Calculated properties

## InNH₂ (space group No. 160)
PBEsol+D3 results
volume: 12.3 Å³/atom